Calculated properties

CaMg2Pd9 [P4/mmm] was studied in PBEsol+DMFT, where its largest lasting moment of a d shell in the paramagnet equals 0.058 μB and its largest instantaneous moment of a d shell equals 0.551 μB. orthorhombic SrScCuSeTe2 [Cmcm] was studied in r2SCAN+D3(BJ)-ATM+SOC, where its volume equals 25.5 Å³ per atom. Within WC, the (11-20) face of hexagonal potassium vanadium selenide (KVSe2) [P63/mmc] (5.2 Å thick film) (remark: doubtful: it includes the strain energy of another functional's geometry) is found to have a surface energy of 0.47 J/m². the monoclinic Zr8C3N2(110) surface [C2/m] (5.6 Å thick film) was studied in DFT (r2SCAN), where its surface energy equals 2.16 J/m². Within DFT (r2SCAN), Pb substituting for Bi in Bi2O2S [C2/c] (1 in 16) is found to have a calculated widest gap near the Fermi level of 1.402 eV and a calculated gap between filled and empty levels of 0.047 eV. A neutral cesium vacancy (V(Cs)) (10-fold site) in tetragonal cesium cadmium bromide (Cs3CdBr5) [I4/mcm] (36-atom supercell, elemental reference states) was studied in r2SCAN+D4, where its formation energy equals 5.40 eV. orthorhombic Ir2Pt intermetallic [Cmcm] was studied in HSE12s, where its density of states within about 0.2 eV of the Fermi level equals 0.840 states/eV per atom. A germanium substitutional on silicon (Ge(Si)) in orthorhombic platinum silicide (Pt3Si) [Pnma] (1 in every 8 substituted) was studied in DFT (PBEsol), where its density of states within about 0.4 eV of the Fermi level equals 0.301 states/eV per atom.